r2SCAN+D3(BJ) predicts that Sn3GeSSe7 in P3m1 has a lattice constant a of 3.749 Å and a lattice constant c of 24.67 Å.
DD-RSH-CAM gives a neutral arsenic-on-phosphorus antisite defect (next to 4 Al) in Al3 As3 In2 P2 in Imm2 (supercell size: 30 atoms) a computed widest gap near the Fermi level of 1.822 eV and a computed gap between filled and empty levels of 1.822 eV.
r2SCAN meta-GGA predicts that Ge2 Rh1 Si1 Sr1 in I4mm has a lattice constant a of 4.420 Å and a lattice constant c of 9.950 Å.
PBEsol+DMFT gives a neutral V vacancy in VW2CN2 in P-6m2 (24-atom cell) a largest lasting moment of a d shell in the paramagnet of 0.611 μB and a largest instantaneous moment of a d shell of 1.786 μB.
r2SCAN+D3(BJ) predicts that S1 Te1 Ti1 in P2/m has a volume of 23.2 Å³/atom.
BLYP gives the (100) surface of Ir3 Rh1 in I4/mmm (film 5.7 angstroms in thickness) a computed band gap of 0.00 eV.
vdW-DF predicts that a sheet of BiSbSeTe2 in Cm (2 layers) has a hole mass (harmonic mean over directions) of 0.382 m_e.
DFT (PBEsol) gives Ba2 I2 Mg1 S2 in I4/mmm a bulk modulus of 36 GPa.
HSE06 hybrid DFT gives a chlorine-for-fluorine substitution (site 3 of 4) in F6 In1 Ti1 Tl1 in Cm (1-in-24 replacement) a computed widest gap near the Fermi level of 3.646 eV and a computed gap between filled and empty levels of 3.646 eV.
HISS predicts that an arsenic-for-silicon substitution in Cu3 Si2 Sr1 in P6<sub>3</sub>/mmc (1-in-12 replacement) has a density of states within about 0.4 eV of the Fermi level of 0.315 states/eV per atom.
HSE12s predicts that the (110) surface of Ga1 In1 P2 in Pmc2<sub>1</sub> (film 10.3 angstroms in thickness) has a computed smallest direct gap of 2.083 eV. In the lab, bulk Ga0.5In0.5P (alloy, F-43m) shows a band gap of 1.85 eV (direct).
HSE06 hybrid DFT gives Al5 Co6 Ge1 in Cmmm a net magnetic moment of 0.30 μB/atom.
DFT (PBEsol) predicts that the neutral ruthenium vacancy in Nb5 Ru1 in P4/mmm (supercell size: 24 atoms) has a density of states within about 0.4 eV of the Fermi level of 0.974 states/eV per atom.
r2SCAN+SOC predicts that In substituting for Nb (site 1 of 2) in Nb2W3Si3C8 in P3m1 (25% In) has a density of states within about 0.4 eV of the Fermi level of 0.397 states/eV per atom.
r2SCAN meta-GGA predicts that the neutral palladium vacancy (site 2 of 2) in Ca1 In6 Pd6 in C2/m (supercell size: 26 atoms) has a density of states within about 0.4 eV of the Fermi level of 0.460 states/eV per atom.
r2SCAN meta-GGA gives Nb1 Ta3 V1 in C2/m a volume of 17.1 Å³/atom.
optB88-vdW gives Au1 Cl1 Rb2 in R-3m (remark: doubtful: it includes the strain energy of another functional's geometry) a formation energy of -1.26 eV/atom.
DFT (PBEsol) predicts that the (11-20) surface of Hg1 S2 Zn1 in R3m (film 4.0 angstroms in thickness) has a surface energy of 0.25 J/m2.
SG4 gives the neutral scandium vacancy (next to 3 C) in C1 Ga2 N1 Sc4 in P-3m1 (supercell size: 32 atoms) a density of states within about 0.4 eV of the Fermi level of 0.620 states/eV per atom.
DFT (PBEsol) gives the (010) surface of C1 Ge2 Si2 in Cm (film 5.4 angstroms in thickness) a density of states within about 0.2 eV of the Fermi level of 0.410 states/eV per atom.
DFT (PBEsol) predicts that Ag1 Au2 Zn4 in R-3m has a formation energy of -0.16 eV/atom.
vdW-DF-cx predicts that the (101) surface of Al1 Sb2 Ti5 in I4/mcm (film 6.9 angstroms in thickness) has a density of states within about 0.2 eV of the Fermi level of 1.316 states/eV per atom.
r2SCAN meta-GGA gives a manganese-for-ruthenium substitution in Ba2 Mg1 O6 Ru1 in Fm-3m (1-in-4 replacement) (remark: not the ground state) a lattice constant a of 8.031 Å, a mean distance from the doped site to its 6 nearest neighbours of 1.927 Å and a change in volume per atom of -0.898 %.
HISS predicts that the (010) surface of Pb1 S1 Sn1 Te1 in Cm (film 8.6 angstroms in thickness) has an ionization energy of 4.99 eV.